orthorhombic Gd2WO6 [P2_12_12_1]
functional: r²SCAN and HSE06
longitudinal e_max: 0.27 C/m2
maximum d_33 over all directions: 2.3 pC/N
max. shear d coefficient: 11.4 pC/N
magnitude of the hydrostatic piezoelectric coefficient d_h: 0.0 pC/N
piezoelectric voltage constant g_33 maximized over crystal orientation: 13.5 mV m/N
largest electromechanical coupling k_t²: 0.2 %

rhombohedral ZnInAsTe [R3m]
functional: r²SCAN+rVV10 and r²SCAN
longitudinal e_max: 0.09 C/m2
maximum d_33 over all directions: 0.9 pC/N
max. shear d coefficient: 1.6 pC/N
magnitude of the hydrostatic piezoelectric coefficient d_h: 0.7 pC/N
piezoelectric voltage constant g_33 maximized over crystal orientation: 7.8 mV m/N
largest electromechanical coupling k_t²: 0.1 %

AgCuIn2S4 [I-4]
functional: r²SCAN
longitudinal e_max: 0.32 C/m2
maximum d_33 over all directions: 5.7 pC/N
max. shear d coefficient: 10.0 pC/N
magnitude of the hydrostatic piezoelectric coefficient d_h: 0.0 pC/N
piezoelectric voltage constant g_33 maximized over crystal orientation: 55.5 mV m/N
largest electromechanical coupling k_t²: 1.0 %

monoclinic BaAg2GeSe2S2 [C2]
functional: r²SCAN+rVV10 and r²SCAN
longitudinal e_max: 0.19 C/m2
maximum d_33 over all directions: 4.5 pC/N
max. shear d coefficient: 12.2 pC/N
magnitude of the hydrostatic piezoelectric coefficient d_h: 1.8 pC/N
piezoelectric voltage constant g_33 maximized over crystal orientation: 43.6 mV m/N
largest electromechanical coupling k_t²: 0.4 %

rhombohedral AlTa3(PO4)6 [R3]
functional: r²SCAN
longitudinal e_max: 0.10 C/m2
maximum d_33 over all directions: 1.8 pC/N
max. shear d coefficient: 2.1 pC/N
magnitude of the hydrostatic piezoelectric coefficient d_h: 1.2 pC/N
piezoelectric voltage constant g_33 maximized over crystal orientation: 23.5 mV m/N
largest electromechanical coupling k_t²: 0.2 %

cubic La3Cu3Sb4 [I-43d]
functional: r²SCAN
longitudinal e_max: 0.48 C/m2
maximum d_33 over all directions: 4.9 pC/N
max. shear d coefficient: 8.6 pC/N
magnitude of the hydrostatic piezoelectric coefficient d_h: 0.0 pC/N
piezoelectric voltage constant g_33 maximized over crystal orientation: 20.0 mV m/N
largest electromechanical coupling k_t²: 0.7 %

tetragonal AgAlGeSe4 [I-4]
functional: r²SCAN+rVV10 and r²SCAN
longitudinal e_max: 0.18 C/m2
maximum d_33 over all directions: 3.9 pC/N
max. shear d coefficient: 7.9 pC/N
magnitude of the hydrostatic piezoelectric coefficient d_h: 0.0 pC/N
piezoelectric voltage constant g_33 maximized over crystal orientation: 47.8 mV m/N
largest electromechanical coupling k_t²: 0.6 %

orthorhombic gallium tantalate (GaTaO4) [Pnc2]
functional: r²SCAN
longitudinal e_max: 1.15 C/m2
maximum d_33 over all directions: 8.1 pC/N
max. shear d coefficient: 19.8 pC/N
magnitude of the hydrostatic piezoelectric coefficient d_h: 1.0 pC/N
piezoelectric voltage constant g_33 maximized over crystal orientation: 35.9 mV m/N
largest electromechanical coupling k_t²: 1.9 %

hexagonal potassium hexafluorosilicate [P6_3mc]
functional: r²SCAN
longitudinal e_max: 0.04 C/m2
maximum d_33 over all directions: 0.6 pC/N
max. shear d coefficient: 1.6 pC/N
magnitude of the hydrostatic piezoelectric coefficient d_h: 1.9 pC/N
piezoelectric voltage constant g_33 maximized over crystal orientation: 12.3 mV m/N
largest electromechanical coupling k_t²: 0.1 %

plumboselite (Pb3O2(SeO3)) [Cmc2_1]
functional: r²SCAN+rVV10 and r²SCAN
longitudinal e_max: 0.32 C/m2
maximum d_33 over all directions: 6.3 pC/N
max. shear d coefficient: 23.6 pC/N
magnitude of the hydrostatic piezoelectric coefficient d_h: 5.4 pC/N
piezoelectric voltage constant g_33 maximized over crystal orientation: 30.5 mV m/N
largest electromechanical coupling k_t²: 0.6 %

monoclinic In2Te2Se [Cc]
functional: r²SCAN+rVV10 and r²SCAN
longitudinal e_max: 0.31 C/m2
maximum d_33 over all directions: 7.6 pC/N
max. shear d coefficient: 11.4 pC/N
magnitude of the hydrostatic piezoelectric coefficient d_h: 3.1 pC/N
piezoelectric voltage constant g_33 maximized over crystal orientation: 77.1 mV m/N
largest electromechanical coupling k_t²: 1.9 %

monoclinic Mn2VO9 [P2_1]
functional: r²SCAN+U+rVV10 and HSE06
longitudinal e_max: 0.40 C/m2
maximum d_33 over all directions: 11.3 pC/N
max. shear d coefficient: 24.1 pC/N
magnitude of the hydrostatic piezoelectric coefficient d_h: 9.3 pC/N
piezoelectric voltage constant g_33 maximized over crystal orientation: 166 mV m/N
thin-film piezo coefficient e31f (max.): 0.22 C/m2

rhombohedral BiCr3(BO3)4 [R32]
functional: r²SCAN+U and HSE06
longitudinal e_max: 0.24 C/m2
maximum d_33 over all directions: 2.0 pC/N
max. shear d coefficient: 5.7 pC/N
magnitude of the hydrostatic piezoelectric coefficient d_h: 0.0 pC/N
piezoelectric voltage constant g_33 maximized over crystal orientation: 20.2 mV m/N
largest electromechanical coupling k_t²: 0.1 %

orthorhombic Bi2OS2 [Cmc2_1]
functional: r²SCAN
longitudinal e_max: 1.51 C/m2
maximum d_33 over all directions: 51.8 pC/N
max. shear d coefficient: 72.7 pC/N
magnitude of the hydrostatic piezoelectric coefficient d_h: 21.2 pC/N
piezoelectric voltage constant g_33 maximized over crystal orientation: 157 mV m/N
largest electromechanical coupling k_t²: 11.8 %

orthorhombic ZnMnF4 [Pnc2]
functional: r²SCAN+U and HSE06
longitudinal e_max: 0.34 C/m2
maximum d_33 over all directions: 6.5 pC/N
max. shear d coefficient: 13.6 pC/N
magnitude of the hydrostatic piezoelectric coefficient d_h: 1.5 pC/N
piezoelectric voltage constant g_33 maximized over crystal orientation: 87.3 mV m/N
largest electromechanical coupling k_t²: 1.3 %

orthorhombic Al5P3Se3 [Pmm2]
functional: r²SCAN
longitudinal e_max: 0.20 C/m2
maximum d_33 over all directions: 2.2 pC/N
max. shear d coefficient: 4.9 pC/N
magnitude of the hydrostatic piezoelectric coefficient d_h: 0.8 pC/N
piezoelectric voltage constant g_33 maximized over crystal orientation: 28.9 mV m/N
largest electromechanical coupling k_t²: 0.4 %

Li2B3O4F3 [P212121]
functional: r²SCAN
longitudinal e_max: 0.06 C/m2
maximum d_33 over all directions: 2.9 pC/N
max. shear d coefficient: 8.6 pC/N
magnitude of the hydrostatic piezoelectric coefficient d_h: 0.0 pC/N
piezoelectric voltage constant g_33 maximized over crystal orientation: 79.4 mV m/N
largest electromechanical coupling k_t²: 0.1 %

triclinic ZnInGaTeSe3 [P1]
functional: r²SCAN+rVV10 and r²SCAN
longitudinal e_max: 0.25 C/m2
maximum d_33 over all directions: 3.9 pC/N
max. shear d coefficient: 7.6 pC/N
magnitude of the hydrostatic piezoelectric coefficient d_h: 0.5 pC/N
piezoelectric voltage constant g_33 maximized over crystal orientation: 41.9 mV m/N
largest electromechanical coupling k_t²: 0.8 %

tetragonal Ti2Pt2InSb [I-42d]
functional: r²SCAN
longitudinal e_max: 0.60 C/m2
maximum d_33 over all directions: 4.5 pC/N
max. shear d coefficient: 7.8 pC/N
magnitude of the hydrostatic piezoelectric coefficient d_h: 0.0 pC/N
piezoelectric voltage constant g_33 maximized over crystal orientation: 19.9 mV m/N
largest electromechanical coupling k_t²: 0.7 %

ZnCoAl4O8 [F-43m]
functional: r²SCAN+U and HSE06
longitudinal e_max: 0.03 C/m2
maximum d_33 over all directions: 0.1 pC/N
max. shear d coefficient: 0.2 pC/N
magnitude of the hydrostatic piezoelectric coefficient d_h: 0.0 pC/N
piezoelectric voltage constant g_33 maximized over crystal orientation: 1.3 mV m/N
largest electromechanical coupling k_t²: 0.0 %

Ag3TaTe4 [P-43m]
functional: r²SCAN+rVV10 and r²SCAN
longitudinal e_max: 0.12 C/m2
maximum d_33 over all directions: 7.5 pC/N
max. shear d coefficient: 13.0 pC/N
magnitude of the hydrostatic piezoelectric coefficient d_h: 0.0 pC/N
piezoelectric voltage constant g_33 maximized over crystal orientation: 114 mV m/N
largest electromechanical coupling k_t²: 0.7 %

orthorhombic Ba5P2OS [Cmc2_1]
functional: r²SCAN+rVV10 and r²SCAN
longitudinal e_max: 0.66 C/m2
thin-film piezo coefficient e31f (max.): 1.32 C/m2

hexagonal LiBaAs [P-6m2]
functional: r²SCAN+rVV10 and r²SCAN
longitudinal e_max: 0.30 C/m2
maximum d_33 over all directions: 5.2 pC/N
max. shear d coefficient: 10.3 pC/N
magnitude of the hydrostatic piezoelectric coefficient d_h: 0.0 pC/N
piezoelectric voltage constant g_33 maximized over crystal orientation: 41.6 mV m/N
largest electromechanical coupling k_t²: 0.9 %

hexagonal W3MoSe2S6 [P-6m2]
functional: r²SCAN+rVV10 and r²SCAN
longitudinal e_max: 0.04 C/m2
maximum d_33 over all directions: 0.2 pC/N
max. shear d coefficient: 0.5 pC/N
magnitude of the hydrostatic piezoelectric coefficient d_h: 0.0 pC/N
piezoelectric voltage constant g_33 maximized over crystal orientation: 1.9 mV m/N
largest electromechanical coupling k_t²: 0.0 %

monoclinic ordered In0.125Al0.875N [Cm]
functional: r²SCAN
longitudinal e_max: 1.35 C/m2
maximum d_33 over all directions: 4.9 pC/N
max. shear d coefficient: 6.5 pC/N
magnitude of the hydrostatic piezoelectric coefficient d_h: 0.6 pC/N
piezoelectric voltage constant g_33 maximized over crystal orientation: 52.9 mV m/N
largest electromechanical coupling k_t²: 5.6 %

hexagonal RbFe(HPO3)2 [P6_3mc]
functional: r²SCAN+U and HSE06
longitudinal e_max: 0.28 C/m2
maximum d_33 over all directions: 7.8 pC/N
max. shear d coefficient: 11.2 pC/N
magnitude of the hydrostatic piezoelectric coefficient d_h: 6.4 pC/N
piezoelectric voltage constant g_33 maximized over crystal orientation: 163 mV m/N
largest electromechanical coupling k_t²: 4.2 %

tetragonal HfTi2Ni4Sb4 [I-42m]
functional: r²SCAN
longitudinal e_max: 0.29 C/m2
maximum d_33 over all directions: 2.1 pC/N
max. shear d coefficient: 3.9 pC/N
magnitude of the hydrostatic piezoelectric coefficient d_h: 0.0 pC/N
piezoelectric voltage constant g_33 maximized over crystal orientation: 9.8 mV m/N
largest electromechanical coupling k_t²: 0.2 %

monoclinic ordered ZrSe1.5S1.5 [Pm]
functional: r²SCAN+rVV10 and r²SCAN
longitudinal e_max: 0.18 C/m2
maximum d_33 over all directions: 2.4 pC/N
max. shear d coefficient: 3.5 pC/N
magnitude of the hydrostatic piezoelectric coefficient d_h: 1.7 pC/N
piezoelectric voltage constant g_33 maximized over crystal orientation: 27.7 mV m/N
largest electromechanical coupling k_t²: 0.4 %

monoclinic CBTS (BaCu2SnS4) [C2]
functional: r²SCAN
longitudinal e_max: 0.31 C/m2
maximum d_33 over all directions: 6.2 pC/N
max. shear d coefficient: 16.0 pC/N
magnitude of the hydrostatic piezoelectric coefficient d_h: 2.2 pC/N
piezoelectric voltage constant g_33 maximized over crystal orientation: 64.2 mV m/N
largest electromechanical coupling k_t²: 1.1 %

PbB5O7F3 [Cmc21]
functional: r²SCAN
longitudinal e_max: 0.45 C/m2
maximum d_33 over all directions: 9.2 pC/N
max. shear d coefficient: 8.7 pC/N
magnitude of the hydrostatic piezoelectric coefficient d_h: 8.4 pC/N
piezoelectric voltage constant g_33 maximized over crystal orientation: 121 mV m/N
largest electromechanical coupling k_t²: 5.1 %

orthorhombic SrCaZnP2 [Cmc2_1]
functional: r²SCAN
longitudinal e_max: 1.09 C/m2
maximum d_33 over all directions: 27.8 pC/N
max. shear d coefficient: 37.2 pC/N
magnitude of the hydrostatic piezoelectric coefficient d_h: 8.4 pC/N
piezoelectric voltage constant g_33 maximized over crystal orientation: 148 mV m/N
largest electromechanical coupling k_t²: 11.0 %

monoclinic AgScP2O7 [C2]
functional: r²SCAN
longitudinal e_max: 0.49 C/m2
maximum d_33 over all directions: 10.2 pC/N
max. shear d coefficient: 26.7 pC/N
magnitude of the hydrostatic piezoelectric coefficient d_h: 0.3 pC/N
piezoelectric voltage constant g_33 maximized over crystal orientation: 92.1 mV m/N
largest electromechanical coupling k_t²: 1.3 %